DFT results

crystal & space group & method & result \\
\hline
Ta$_{5}$PbGe$_{6}$ & Cmmm & r²SCAN & N(E) within ~0.4 eV of E$_{F}$ 0.508 states/eV per atom \\
SnHgAg$_{2}$Te$_{4}$ & Amm2 & PBEsol & N(E) within ~0.4 eV of E$_{F}$ 0.331 states/eV per atom; energy per atom referenced to the I$\bar{4}$2m atomic arrangement 32.46 meV per atom \\